{"formula": "the gas-phase dissociative electron attachment e⁻ + WCl5(SMe) → WCl5⁻ + SMe", "xc": "B2GP-PLYP-D3(BJ)//ωB97X-D3(BJ)", "remark": "not checked against measurements", "thermochemical threshold energy at 0 K [eV]": -1.50}
{"formula": "(101̄4) MgCl₂", "case": "reaction Mg(CO)* + 2 Cl* → Mg vacancy + MgCl2(CO)(g) at a top Mg atom (originally bonded to 5 Cl), surface area of 1.56 nm² per cell", "xc": "RPBE//r2SCAN+rVV10", "remark": "not checked against measurements", "desorption energy of the etch product [eV]": 1.80}
{"formula": "low-density a-InGaZnO₄ (ρ = 5.53 g/cm³)", "case": "Zn atom (bonded to 4 O at 1.90 to 2.05 Å), no defects, quench #4", "xc": "LAK on r2SCAN geometries", "remark": "such values missed their lab check; a learned potential made the glass", "quadrupole coupling C_Q of ⁶⁷Zn [MHz]": 23.5}
{"formula": "Si(001)-2x1 with a chemisorbed H layer", "case": "band of the wag of BH2 bonded to two Ge (one mode per cell) at the reacting site after the step BH3(g) + H* → BH2* + H2(g) (at a surface Ge atom next to Ge), in-plane cell area of 2.4 nm²", "xc": "r2SCAN+rVV10", "remark": "not checked against measurements; this method's intensities are noisy on Si and Ge, and weak ones by twofold or more; the product may have lower forms", "infrared intensity (per cell, field normal to the surface) [km/mol]": 3.6}
{"formula": "bare W(110)", "case": "reaction MoCp2H2 → MoH(C5H5)2* + H* (MoCp2H2 = bis(cyclopentadienyl)dihydridomolybdenum), 1.13 nm² cell, gas at 10 Pa", "xc": "transition-state theory on optB88-vdW//r2SCAN+rVV10", "remark": "r2SCAN+rVV10 missed its lab check on sticking probabilities; assumes that the H is carried off; the adsorbed molecule has a nearly broken bond", "log10 of the net rate per site in s⁻¹, ignoring competing reactions (150 °C)": 4.2, "log10 of the net rate per site in s⁻¹, ignoring competing reactions (250 °C)": 4.2, "log10 of the net rate per site in s⁻¹, ignoring competing reactions (350 °C)": 4.1, "log10 of the net rate per site in s⁻¹, ignoring competing reactions (450 °C)": 4.1}
{"formula": "gaseous SiH(NCO)", "case": "name: hydrido(isocyanato)silicon", "xc": "ωB97M-V//ωB97X-D3(BJ)", "change in the cation's energy on relaxing from the neutral's geometry [eV]": -0.36, "change in the anion's energy on relaxing from the neutral's geometry [eV]": -0.17}
{"formula": "tetragonal Al₃Nb", "sg": "I4/mmm", "case": "interstitial F (Fᵢ) diffusion", "xc": "r2SCAN meta-GGA", "remark": "not checked against measurements; a lower path may have been missed; the barrier differs much at the rougher settings that chose the path", "migration barrier for diffusion in three dimensions (without zero-point energy) [eV]": 1.19, "migration barrier for diffusion in three dimensions (with zero-point energy) [eV]": 1.19}
{"formula": "H/Si(110)", "case": "reaction H* + H* → H2(g) (recombinative desorption) at two top atoms that surface each other across a trough (Ge-H and Ge-H), A = 1.25 nm² per surface cell", "xc": "r2SCAN+rVV10", "zero-point correction to the activation barrier [eV]": -0.09, "zero-point correction to the reaction energy (to the separated products) [eV]": -0.14}